Calculated properties

Calculations on I on Te's site in sulvanite-type Cu3VTe4 (P-43m) with r2SCAN+rVV10 with HSE06 band edges (remark: further charges may be stable) yield an ε(0/-1) − Ev of 0.79 eV and an Ec − ε(0/-1) of 0.31 eV.

With r2SCAN with HSE06 band edges, we obtain for Fe on Y's site in YBiO3 (Pnma) (remark: further charges may be stable) an ε(+1/0) − Ev of 0.67 eV.

Calculations on a Se atom occupying an O site (Se_O) in amorphous Hf2Si2N2O5 (average over sites) with HSE (remark: this method failed its lab check in oxides; a learned potential made the glass) yield an ε(+2/+1) − Ev of 1.58 eV, an Ec − ε(+2/+1) of 2.81 eV, an ε(+1/0) − Ev of 0.93 eV, an Ec − ε(+1/0) of 3.45 eV, an ε(+2/0) − Ev of 1.25 eV and an Ec − ε(+2/0) of 3.13 eV.

Calculations on an O vacancy (Vac_O) in calcium vanadium oxide (CaV2O6) (C2/m, No. 12) (atomic position 4i: 0.09, 0, 0.73) with r2SCAN with HSE06 band edges (remark: further charges may be stable) yield an ε(+1/0) − Ev of 3.28 eV and an Ec − ε(+1/0) of 1.22 eV.

Calculations on a vanadium atom occupying a Tm lattice site in rubidium thulium oxide (RbTmO2) (R-3m, No. 166) with DD-RSH-CAM (remark: 4f levels left out) yield an ε(+1/0) − Ev of 3.05 eV, an Ec − ε(+1/0) of 3.75 eV and an Ec − ε(0/-1) of 1.89 eV.

With HSE, we obtain for an As atom occupying a S lattice site (As_S) in platinum sulfide (PtS2) (R-3m, No. 166) an ε(0/-1) − Ev of 0.76 eV and an Ec − ε(0/-1) of 1.32 eV.

Calculations on a N atom occupying a S lattice site (N_S) in Ag2CdSnSeS3 (Cm, No. 8) (2a site at (0.86, 0, 0.72)) with HSE yield an ε(0/-1) − Ev of 0.60 eV and an Ec − ε(0/-1) of 0.53 eV.

With HSE, we obtain for a W atom occupying a Nb lattice site (W_Nb) in copper niobium oxide (CuNb3O8) (P21/c, No. 14) (4e (0.25, 0.75, 0.42)) (remark: further charges may be stable) an ε(+1/0) − Ev of 1.26 eV, an Ec − ε(+1/0) of 0.52 eV, an ε(0/-1) − Ev of 1.46 eV and an Ec − ε(0/-1) of 0.32 eV.

Calculations on a Cr atom occupying a Ge lattice site (Cr_Ge) in Ag2CdGeTe3Se (Cm, No. 8) with DD-RSH-CAM yield an ε(0/-1) − Ev of 0.24 eV and an Ec − ε(0/-1) of 0.54 eV.

With DD-RSH-CAM, we obtain for Te on Pb's site in rock-salt PbTe (Fm-3m) (remark: further charges may be stable) an ε(+2/+1) − Ev of 0.42 eV, an Ec − ε(+2/+1) of 0.51 eV, an ε(+1/-2) − Ev of 0.53 eV and an Ec − ε(+1/-2) of 0.41 eV.

Calculations on W on the Mg site (W_Mg) in double perovskite Ca2MgWO6 with r2SCAN with HSE06 band edges yield an ε(-1/-2) − Ev of 4.74 eV and an Ec − ε(-1/-2) of 0.11 eV.

With r2SCAN with HSE06 band edges, we obtain for interstitial O in CaAs2O6 (P-31m) (remark: further charges may be stable) an ε(+3/+1) − Ev of 0.95 eV and an Ec − ε(+3/+1) of 4.76 eV.